crystal; space group; theory; N(EF) [per eV per atom]
HfCoNiAl; No. 216; r2SCAN; 0.20
Pt6In2B; Fm-3m; r2SCAN; 0.50
Ba2PdP3; No. 14; r2SCAN+rVV10; 0.40
Zr3Rh2Ga4; No. 174; r2SCAN; 0.41
elemental bismuth; No. 62; r2SCAN+rVV10; 0.27
SrSnSi; No. 12; r2SCAN; 0.11
Ta2V3Mo; No. 166; r2SCAN; 0.33
BaPd5Si3; No. 63; r2SCAN; 0.36
Co2Ni3Cu; P-3m1; r2SCAN; 0.85
TiInBi; No. 46; r2SCAN; 0.66
MnNi6Rh2; No. 12; r2SCAN; 0.99
Nb2Mn4Zn3C3; C2/c; r2SCAN; 0.33
Pd7Pt2Bi2; No. 44; r2SCAN; 0.73
InTa2Te4; No. 44; r2SCAN+rVV10; 0.49
MgMn3Pd6; P-1; r2SCAN; 0.33
CsZnFe2Cl8; C2/m; r2SCAN+U+rVV10; 0.64